Simulation summary

formula, symmetry, system, method, remark, result, experiment
ordered W0.75Mo0.25S2, Imm2, -1% biaxial strain in the (010) plane, PET-OMat-S+D3(BJ) (machine-learned potential), -, mean atomic volume 17.3 Å^3/atom, -
ordered Sn0.5Ge0.25Si0.25, Pmm2, -, GGA-PBEsol, -, lowest q = 0 optical phonon frequency ν_opt (minus sign if imaginary) 48.98 1/cm, -
NbTaCSi, R3m, at 10 GPa, WC, -, DOS near E_F (about ±0.2 eV) 0.649 states/eV per atom; average band velocity magnitude at E_F 4.996 10⁵ m/s, -
elemental silicon, I4/mmm, started as I4/mmm, r²SCAN, -, DOS near E_F (about ±0.2 eV) 0.366 states/eV per atom; average band velocity magnitude at E_F 18.56 10⁵ m/s; ΔE vs. the cubic diamond phase 674.2 meV/atom, -
SnGeSeTe, Pmn21, -1% uniaxial strain along [001], rev-vdW-DF2, -, first-shell Sn bond distance (max.) 2.866 Å; average lateral strain 0.348 %, -
ZnO, P42/mmc, -, GGA-PBE, -, mean nearest-neighbour distance 2.030 Å; a 3.028 Å; lattice constant c 5.410 Å; mean Zn-site bond distance (CN = 4) 2.030 Å, -
CsAgF3, I4/mcm, "-3.6% biaxial strain in the (100) plane, other dimensions held", r²SCAN, -, mean nearest-neighbour distance 2.295 Å; minimum distance from Ag to its nearest neighbors 2.104 Å; first-shell Ag bond distance (max.) 2.113 Å, -
Cs2TlFeF6, Fm-3m, +2.25% shear strain between [110] and [001], GGA-PBE, -, largest local spin magnetic moment μ_spin 4.297 μB, -
ScAl2N3, P63mc, +1.12% shear strain between [1-100] and [11-20], GGA-PBEsol, -, static relative permittivity 10.8, -
ordered Si0.75Ge0.25O2, C2, -, HSE06@PBE, -, calculated electronic band gap 6.55 eV, -
In2AsP, P3m1, +2% biaxial strain in the (0001) plane, r²SCAN, -, a 4.322 Å; lattice constant c 6.896 Å; crystallographic density D_x 4.993 g cm⁻³; mean nearest-neighbour distance 2.602 Å; minimum distance from P to its nearest neighbors 2.573 Å; first-shell P bond distance (max.) 2.615 Å, -
CsCl-type InRh, -, -, MACE-MPA-0 (machine-learned potential), -, arithmetic mean of the Voigt and Reuss shear moduli 46.77 GPa; Young's modulus (Voigt–Reuss–Hill average) 126.5 GPa; C11 172.8 GPa; C12 127.1 GPa; C44 75.25 GPa; Poisson's ratio (Voigt–Reuss–Hill average) 0.352, -
PtPdSi2, P21/m, +0.75% shear strain between [010] and [001], SevenNet-l3i5 (machine-learned potential), -, E_strain 0.092 meV/atom; shear stress τ 0.255 GPa, -
ordered AlAs0.5P0.5, P3m1, P3m1 order with 17% unlike pairs, GGA-PBE, -, calculated electronic band gap 1.24 eV, -
Al3PAs2, Imm2, -, GGA-PBEsol, doubtful, average electron effective mass 0.31 m0, -
vanadium(IV) sulfide, -, two-dimensional (2D) nanosheet, GGA-PBE, -, DOS near E_F (about ±0.2 eV) 0.543 states/eV per atom; near-E_F spin polarization -1.74 %; largest local spin magnetic moment μ_spin 0.498 μB, -
MgAg4Cd2Sn, R-3m, -0.5% uniaxial strain along [0001], GGA-PBE, -, a 4.807 Å; lattice constant c 23.92 Å; crystallographic density D_x 8.319 g cm⁻³; mean nearest-neighbour distance 2.887 Å; minimum distance from Sn to its nearest neighbors 2.981 Å; first-shell Sn bond distance (max.) 3.018 Å, -
VMoSe3S, P3m1, at 1 GPa, PBE+D3(BJ), -, DOS(E_F) 0.244 states/eV per atom; near-E_F spin polarization -27.72 %; largest local spin magnetic moment μ_spin 0.733 μB, -
TiSiC2, P3m1, -, GGA-PBE, -, mean atomic volume 11.9 Å^3/atom, -
LiCuH2, P63/mmc, -, r2SCAN+D3(BJ), doubtful: it includes the strain energy of another functional's geometry, energy relative to the P4/mmm phase 74.31 meV/atom, -
metallic silver, -, -, rSCAN, -, K_0 106 GPa, bulk modulus 104 GPa (fcc)
Li2VBiO6, R3, -, MACE-MPA-0 (machine-learned potential), -, lowest q = 0 optical phonon frequency ν_opt (minus sign if imaginary) 114.3 1/cm, -
CoFe, Cmmm, -, revPBE, -, DOS near E_F (about ±0.2 eV) 0.816 states/eV per atom; average band velocity magnitude at E_F 3.834 10⁵ m/s; near-E_F spin polarization -60.90 %; largest local spin magnetic moment μ_spin 2.613 μB, "CoFe (ordered CsCl type, Pm-3m): ordered moment 3.05 μB (for Fe, approximate)"
C54 titanium disilicide, -, +1.5% biaxial strain in the (001) plane, r²SCAN, -, DOS near E_F (about ±0.2 eV) 0.342 states/eV per atom, -